We ran MACE-MPA-0+D3(BJ) (machine-learned potential) on orthorhombic potassium platinum phosphide K2PtP2 in Cmcm, No. 63 (remark: doubtful: it relaxed to a cell whose proportions differ from the given one's by over 8%; without LO-TO splitting) and found that its ω_max(Γ) is 430 cm-1. We ran DFT (PBEsol) on cubic Zr2RhZn intermetallic in Fm-3m, No. 225 (remark: without LO-TO splitting) and found that its ω_max(Γ) is 186 cm-1. When CsSrIrH6 in F-43m (on the lattice of CsBaIrH6) is calculated with DFT (PBEsol) (remark: without LO-TO splitting), the ω_max(Γ) is 1981 cm-1. We ran DFT (r2SCAN) on orthorhombic In3Ga2P4As in Imm2, No. 44 (-1.5% biaxial strain in the (001) plane) (remark: without LO-TO splitting) and found that its ω_max(Γ) is 360 cm-1. When Sr3Ca3GeO8 in C2/m (-1.5% biaxial strain in the (001) plane) is calculated with DFT (PBEsol) (remark: without LO-TO splitting), the ω_max(Γ) is 552 cm-1. When cubic magnesium indium nitride Mg6In2N in Fm-3m, No. 225 is calculated with PET-OMat-S (machine-learned potential) (remark: without LO-TO splitting), the ω_max(Γ) is 418 cm-1. When orthorhombic TaMoCuPt intermetallic in Pmmm, No. 47 is calculated with DFT (PBEsol) (remark: without LO-TO splitting), the ω_max(Γ) is 222 cm-1. When ScGaAl2N4 in Cmmm (+1.5% uniaxial strain along [100], other dimensions held) is calculated with PET-OMAD-S (machine-learned potential) (remark: without LO-TO splitting), the ω_max(Γ) is 721 cm-1. When monoclinic potassium calcium chloride K2CaCl4 in C2/m, No. 12 (+2% biaxial strain in the (010) plane, other dimensions held) is calculated with DFT (PBEsol) (remark: without LO-TO splitting), the ω_max(Γ) is 235 cm-1. When L21 Rh2CuSn is calculated with DFT (PBEsol) (remark: without LO-TO splitting), the ω_max(Γ) is 214 cm-1. When trigonal V6CN2 in P-31m, No. 162 is calculated with DFT (PBEsol) (remark: without LO-TO splitting), the ω_max(Γ) is 714 cm-1. We ran PET-MAD-S 1.6 (machine-learned potential) on FeB-type HfSi in Pnma, No. 62 (+2.25% shear strain between [010] and [100]) (remark: without LO-TO splitting) and found that its ω_max(Γ) is 420 cm-1.